Simulation summary

r²SCAN run on sinoite (disilicon dinitride oxide), substitutional titanium impurity at the silicon site (TiSi), charge 0 finished: Bader effective charge of an individual O atom at a distance of 1.8 Å from the defect center = -1.40 e, N Bader charge averaged over 3 atoms located 1.9 Å from the center of the defect = -2.05 e, Si Bader charge averaged over 4 atoms located 3.0 Å from the center of the defect = 3.13 e, Bader effective charge of an individual Si atom at a distance of 3.1 Å from the defect center = 3.13 e, N Bader charge averaged over 2 atoms located 3.2 Å from the center of the defect = -2.31 e, Si Bader charge averaged over 2 atoms located 3.2 Å from the center of the defect = 3.12 e
r²SCAN on r²SCAN+rVV10 geometries run on 4H-SiC(0001), with one H on each top Si atom, O atom (in ClMoO2; bonded to Mo; one of 2 alike) of the adsorbed product of the step Si-H* + MoO2Cl2 → Si-MoO2Cl* + HCl, coverage 1.02 per nm² (remark: the product may have lower forms) finished: Bader charge on O in the ground state = -0.77 e
r²SCAN on r²SCAN+rVV10 geometries run on (101) face of alpha-cristobalite SiO2 carrying 4.9 hydroxyls per square nanometre as single silanols, surface O atom (bonded to Si, and to Si of the adsorbate; level with the adsorbate-free surface's top heavy atom) beside the adsorbed product of the step O-H* + SiH(NMe2)3 → O-Si(NMe2)3* + H2, coverage 0.61 per nm² (remark: the product may have lower forms) finished: Bader charge on O in the ground state = -1.63 e, q_Bader(O) with the core hole (hole charge included) = -0.91 e
r²SCAN on r²SCAN+rVV10 geometries run on hydroxylated (-111) face of monoclinic-phase HfO2 bearing 2.3 terminal and 2.3 bridging OH groups per square nanometer, O atom (in C6H17HfN2O; bonded to H and Hf, and to Hf of the surface) of the adsorbed product of the step O-Hf(NEtMe)3* + H2O → O-Hf(NEtMe)2(OH)* + HNEtMe (earlier: Hf(NEtMe)4 binds at O-H and loses NEtMe as HNEtMe), coverage 0.76 per nm² (remark: the product may have lower forms) finished: Bader charge on O in the ground state = -1.34 e, q_Bader(O) with the core hole (hole charge included) = -0.83 e, core-hole-induced increase in the adsorbate's Bader electron count (overestimates CT) = 0.22
r²SCAN on r²SCAN+rVV10 geometries run on hydrogen-passivated Si(100)-2×1 surface with a single H on every dimer atom, O atom (in O3Ru; bonded to Ru, and to 2 Si of the surface; one of 2 alike) of reacted RuO4 (split into O2Ru (on Si) and 2 × O (on Si)), coverage 0.85 per nm² (remark: other products may be lower) finished: Bader charge on O in the ground state = -1.60 e, q_Bader(O) with the core hole (hole charge included) = -0.99 e, core-hole-induced increase in the adsorbate's Bader electron count (overestimates CT) = 0.39
r²SCAN on r²SCAN+rVV10 geometries run on Ir(111)-(2×2) with 0.25 ML of O in fcc sites, surface O atom (bonded to Ir, and to C of the adsorbate; 0.8 Å above the adsorbate-free surface's top heavy atom) beside reacted CH2 (split into CH (on Ir and O) and H (on Ir)), coverage 0.98 per nm² (remark: other products may be lower) finished: Bader charge on O in the ground state = -1.07 e, q_Bader(O) with the core hole (hole charge included) = -0.72 e
r²SCAN on r²SCAN+rVV10 geometries run on Mo(110) slab with a p(2×1) array of O adatoms in threefold-coordinated hollows (½ monolayer), O atom (bonded to C, and to 2 Mo of the surface) of intact adsorbed MeCHO, coverage 0.89 per nm² finished: Bader charge on O in the ground state = -1.09 e, q_Bader(O) with the core hole (hole charge included) = -0.72 e, core-hole-induced increase in the adsorbate's Bader electron count (overestimates CT) = 0.68
r²SCAN run on zinc(II) oxide (ZnO), substitutional tin impurity at the zinc site neighboring a substitutional tin impurity at the zinc site (SnZn–SnZn), charge +2, atom: O with 2 Zn at 1.99 to 2.01 Å and 2 Sn at 2.15 Å, 2.1 Å from the defect finished: ground-state Bader charge of O = -1.26 e, shift in the QTAIM atomic charge of O from its value in the defect-free crystal = 0.01 e
r²SCAN run on IGZO (InGaZnO4) (P2/m), substitutional lithium impurity at the zinc site neighboring a substitutional silicon impurity at the gallium site (LiZn–SiGa), Ga and Zn ordered in rows, charge 0 finished: Bader effective charge of an individual O atom at a distance of 1.0 Å from the defect center = -1.52 e, Bader effective charge of an individual O atom at a distance of 2.3 Å from the defect center = -1.49 e, Bader effective charge of an individual O atom at a distance of 2.4 Å from the defect center = -1.49 e, Bader effective charge of an individual O atom at a distance of 2.5 Å from the defect center = -1.29 e, Bader effective charge of an individual O atom at a distance of 2.7 Å from the defect center = -1.32 e, Bader effective charge of an individual Zn atom at a distance of 2.8 Å from the defect center = 1.33 e
r²SCAN run on hexagonal La2O3 (P-3m1), vacancy of La next to a vacancy of O, charge -1, on the O site with 4 La at 2.37 to 2.45 Å finished: Bader effective charge of an individual O atom at a distance of 3.5 Å from the defect center = -1.44 e, Bader effective charge of an individual O atom at a distance of 4.1 Å from the defect center = -1.37 e, Bader effective charge of an individual O atom at a distance of 4.2 Å from the defect center = -1.41 e, La Bader charge averaged over 2 atoms located 4.4 Å from the center of the defect = 2.10 e, La Bader charge averaged over 2 atoms located 5.3 Å from the center of the defect = 2.08 e
r²SCAN run on amorphous Al2O3 between Ru(0001) electrodes, O atom (bonded to 3 Al at 1.78 to 1.97 Å and 1 Ru at 2.22 Å; 2.2 Å into the amorphous Al2O3 from the electrode's outer plane) in a stack (remark: one small model of the interface; the stack has a lower, rebuilt form) finished: Bader charge on O in the ground state = -1.65 e, change in the atom's electron count on creating its core hole, for bands within about 1 eV of the Fermi level = 0.00
r²SCAN run on beta-gallium(III) oxide (C2/m), gallium interstitial (Ga_i), charge +3, on the Ga site with 6 O at 1.94 to 2.08 Å, atom: O with 4 Ga at 1.87 to 2.18 Å, 1.9 Å from the defect finished: ground-state Bader charge of O = -1.31 e, shift in the QTAIM atomic charge of O from its value in the defect-free crystal = 0.00 e
r²SCAN run on corundum (aluminum oxide), substitutional fluorine impurity at the oxygen site neighboring a substitutional gallium impurity at the aluminum site (FO–GaAl), charge +1 finished: Bader effective charge of an individual O atom at a distance of 2.0 Å from the defect center = -1.56 e, O Bader charge averaged over 3 atoms located 2.1 Å from the center of the defect = -1.59 e, Bader effective charge of an individual Al atom at a distance of 2.2 Å from the defect center = 2.53 e, Bader effective charge of an individual Al atom at a distance of 2.3 Å from the defect center = 2.52 e, Bader effective charge of an individual O atom at a distance of 2.8 Å from the defect center = -1.68 e, Bader effective charge of an individual Al atom at a distance of 2.8 Å from the defect center = 2.53 e
r²SCAN run on bixbyite scandia, substitutional nitrogen impurity at the oxygen site neighboring an oxygen vacancy (NO–VO), charge +1, atom: O with 4 Sc at 1.97 to 2.21 Å, 4.3 Å from the defect finished: ground-state Bader charge of O = -1.35 e, shift in the QTAIM atomic charge of O from its value in the defect-free crystal = 0.03 e
r²SCAN run on m-phase HfO2(001) film between TiN(111) contacts, O atom (bonded to 2 Hf at 2.11 to 2.36 Å and 3 Ti at 2.12 to 2.38 Å; 1.4 Å outside the electrode's outer plane) in a stack (remark: one small model of the interface) finished: Bader charge on O in the ground state = -1.48 e
r²SCAN on r²SCAN+rVV10 geometries run on Ru(0001), with a quarter layer of O in hcp hollows (2×2), O atom (in O2Ru; bonded to Ru) of reacted RuO4 (split into O2Ru (on Ru) and 2 × O (on Ru)), coverage 0.99 per nm² (remark: other products may be lower) finished: Bader charge on O in the ground state = -0.58 e, q_Bader(O) with the core hole (hole charge included) = -0.49 e, core-hole-induced increase in the adsorbate's Bader electron count (overestimates CT) = 0.98
r²SCAN on r²SCAN+rVV10 geometries run on clean W(110), O atom (bonded to C, and to 2 W of the surface; one of 2 alike) of intact adsorbed Mo(CO)6, coverage 0.88 per nm² (remark: at best metastable, as a reacted form is lower) finished: Bader charge on O in the ground state = -1.14 e, q_Bader(O) with the core hole (hole charge included) = -0.76 e, core-hole-induced increase in the adsorbate's Bader electron count (overestimates CT) = 0.80
r²SCAN on r²SCAN+rVV10 geometries run on bare monoclinic-phase ZrO2 (-111) substrate, O atom (bonded to C, and to Zr of the surface; accepting an H bond from O) of intact adsorbed acetylacetone (enol), coverage 0.75 per nm² (remark: at best metastable, as a reacted form is lower) finished: Bader charge on O in the ground state = -1.27 e, q_Bader(O) with the core hole (hole charge included) = -0.75 e, core-hole-induced increase in the adsorbate's Bader electron count (overestimates CT) = 0.26
r²SCAN run on HfZrO4 (Pc), F on O's site next to a vacancy of Hf, polar orthorhombic phase, Hf and Zr in alternate (001) planes, charge -3, on the O site with 2 Hf at 2.04 to 2.13 Å and 1 Zr at 2.17 Å, atom: O with 2 Zr at 2.04 to 2.16 Å and 1 Hf at 2.06 Å, 2.4 Å from the defect finished: ground-state Bader charge of O = -1.29 e, shift in the QTAIM atomic charge of O from its value in the defect-free crystal = 0.05 e
r²SCAN on r²SCAN+rVV10 geometries run on bare C54-TiSi2(001), O atom (bonded to C, and to Si and Ti of the surface) of intact adsorbed acetic acid, coverage 0.64 per nm² (remark: the thin slab distorts; the surface is metastable, as it has a lower form) finished: Bader charge on O in the ground state = -1.36 e, q_Bader(O) with the core hole (hole charge included) = -0.83 e, core-hole-induced increase in the adsorbate's Bader electron count (overestimates CT) = 0.43
r²SCAN run on bixbyite indium(III) oxide (Ia-3), fluorine interstitial neighboring the hydrogen interstitial (F_i–H_i), charge 0 finished: Bader effective charge of an individual O atom at a distance of 0.9 Å from the defect center = -1.31 e, Bader effective charge of an individual In atom at a distance of 1.6 Å from the defect center = 1.99 e, Bader effective charge of an individual In atom at a distance of 2.4 Å from the defect center = 1.93 e, Bader effective charge of an individual O atom at a distance of 2.6 Å from the defect center = -1.28 e, Bader effective charge of an individual In atom at a distance of 2.8 Å from the defect center = 1.93 e, Bader effective charge of an individual O atom at a distance of 2.9 Å from the defect center = -1.30 e
r²SCAN run on Ru2Al3 (I4/mmm), oxygen interstitial (O_i), another low site, O next to 2 Al and 4 Ru, 1.54 Å from the nearest ideal Al site finished: O Bader charge = -1.44 e, V_Bader(O) = 9.2 Å^3
r²SCAN run on titanium monosilicide (TiSi) (Pnma), oxygen interstitial (O_i), most stable site, O next to 1 Si and 3 Ti finished: O Bader charge = -1.56 e, V_Bader(O) = 9.7 Å^3
r²SCAN on r²SCAN+rVV10 geometries run on clean NiSi(010) (Pnma setting, b the shortest axis), O atom (bonded to H and O, and to Si of the surface) of intact adsorbed H2O2, coverage 0.89 per nm² (remark: the thin slab distorts; the surface is metastable, as it has a lower form; at best metastable, as a reacted form is lower) finished: Bader charge on O in the ground state = -0.86 e, q_Bader(O) with the core hole (hole charge included) = -0.67 e, core-hole-induced increase in the adsorbate's Bader electron count (overestimates CT) = 0.85